DFT results

compound; method; remark; result
GaAs1−xPx (x = 0.0625)/Ge, coherently strained to (110)-oriented Ge; HSE06 with spin–orbit coupling; this method failed a lab check: barrier for electrons; electron barrier from the first layer into the second -0.0304 eV
Cu(110) [Fm-3m] covered by Ni5Ge3(100) [C2], coincidence cell 2; r2SCAN+rVV10; -; "work of separation 3.29 J/m²; shortest distance across 2.30 Å; contact potential 0.285 eV"